Computed values

We ran r2SCAN molecular dynamics on the recoil ejection of CuCl from the surface of pristine Cu(111) after an uptake of 9.1 Cl atoms nm⁻² (recoil of 5.297 eV along the outward normal given to the entire CuCl group with the ligands it shares with neighbours, 9 Cu–Cu, 2 Cu–Cl and 2 Cl–Cu surface bonds, Cu 1.60 Å beneath the top atom, cell area 0.66 nm², 0 K, one trajectory) and found that its force on the CuCl group directed back towards the surface at 16.43 fs is 2.00 eV/Å, its force on the CuCl group directed back towards the surface at 33.85 fs is 1.64 eV/Å, its force on the CuCl group directed back towards the surface at 54.49 fs is 0.53 eV/Å, its force on the CuCl group directed back towards the surface at 76.49 fs is 0.62 eV/Å, its force on the CuCl group directed back towards the surface at 97.16 fs is 1.10 eV/Å and its force on the CuCl group directed back towards the surface at 120.81 fs is 1.09 eV/Å.